Computed values

DFT-r2SCAN gives EuTiO3 [I4/mcm] an ε_2 at 3 eV excluding the intraband (Drude) term of 0.29 and an ε_2 at 5 eV excluding the intraband (Drude) term of 7.3.